{"compound": "Y2ZrN3", "space_group": "P-3m1, trigonal", "method": "optB86b-vdW", "remark": "doubtful: it includes the strain energy of another functional's geometry", "formation energy from the elements [eV/atom]": -2.0}
{"compound": "CsMg3ZnBiAs2", "space_group": "Pmm2", "method": "r²SCAN", "formation energy from the elements [eV/atom]": -0.6}
{"compound": "Mg2PbHg4S7", "space_group": "R3m, rhombohedral", "method": "r²SCAN", "formation energy from the elements [eV/atom]": -0.6}
{"compound": "UPtGa", "space_group": "P-62m, hexagonal", "method": "SevenNet-l3i5 (machine-learned potential)", "formation energy from the elements [eV/atom]": -0.6}